{"formula": "Sr3Zr2SnO9", "sg": "#123", "xc": "SevenNet-l3i5 (machine-learned potential)", "Hill shear modulus [GPa]": 86.40, "Young's modulus E in the Hill approximation [GPa]": 217.5, "second-order elastic constant C11 [GPa]": 303.5, "second-order elastic constant C12 [GPa]": 72.52, "second-order elastic constant C13 [GPa]": 74.13, "second-order elastic constant C33 [GPa]": 303.7}
{"formula": "rock-salt HfN", "sg": "Fm-3m", "xc": "PBE", "remark": "doubtful", "Hill shear modulus [GPa]": 154.9, "Young's modulus E in the Hill approximation [GPa]": 389.0, "second-order elastic constant C11 [GPa]": 576.1, "polycrystalline Poisson's ratio ν (Hill average)": 0.255, "polycrystalline longitudinal elastic wave velocity v_l [km s⁻¹]": 5.888, "polycrystalline transverse sound velocity [km s⁻¹]": 3.376, "measured": "shear modulus 202 GPa (cubic), Young's modulus 411 GPa (rock salt), C11 679 GPa (rock salt), Poisson's ratio 0.25 (cubic)"}
{"formula": "PbSnSSe", "sg": "#25", "xc": "PBEsol", "Hill shear modulus [GPa]": 24.68, "Young's modulus E in the Hill approximation [GPa]": 63.15, "polycrystalline Poisson's ratio ν (Hill average)": 0.279, "polycrystalline longitudinal elastic wave velocity v_l [km s⁻¹]": 3.434, "polycrystalline transverse sound velocity [km s⁻¹]": 1.900, "elastic Debye temperature θ_D [K]": 211.3}
{"formula": "ordered CdS0.75Te0.25", "sg": "#156", "xc": "PBEsol+D3", "Hill shear modulus [GPa]": 12.88, "Young's modulus E in the Hill approximation [GPa]": 36.28, "second-order elastic constant C11 [GPa]": 84.52, "second-order elastic constant C12 [GPa]": 60.37, "second-order elastic constant C13 [GPa]": 51.37, "second-order elastic constant C33 [GPa]": 101.2}
{"formula": "HfWSiGe", "sg": "#47", "xc": "MACE-MPA-0 (machine-learned potential)", "Hill shear modulus [GPa]": 59.61, "Young's modulus E in the Hill approximation [GPa]": 161.3, "maximum phonon frequency at Γ (simulation cell) [1/cm]": 300.1, "polycrystalline Poisson's ratio ν (Hill average)": 0.353, "polycrystalline longitudinal elastic wave velocity v_l [km s⁻¹]": 4.734, "polycrystalline transverse sound velocity [km s⁻¹]": 2.256}
{"formula": "YSc2In2N5", "sg": "#71", "xc": "SevenNet-0 (machine-learned potential)", "Hill shear modulus [GPa]": 86.00, "Young's modulus E in the Hill approximation [GPa]": 221.7}
{"formula": "ScVSi2", "sg": "#31", "xc": "PET-OMat-S (machine-learned potential)", "Hill shear modulus [GPa]": 83.28, "Young's modulus E in the Hill approximation [GPa]": 205.5}
{"formula": "IrNi3GeSi3", "sg": "#6", "xc": "PET-OMat-S (machine-learned potential)", "Hill shear modulus [GPa]": 67.01, "Young's modulus E in the Hill approximation [GPa]": 177.0, "polycrystalline Poisson's ratio ν (Hill average)": 0.321, "polycrystalline longitudinal elastic wave velocity v_l [km s⁻¹]": 5.547, "polycrystalline transverse sound velocity [km s⁻¹]": 2.850, "elastic Debye temperature θ_D [K]": 401.9}